Computed values

Within PBE, Al2GaO6Y (space group #155) (R32 ordered phase, 0% dissimilar pairs) is found to have an energy per atom referenced to the R32-ordered phase with 100% unlike pairs of -60.11 meV atom⁻¹.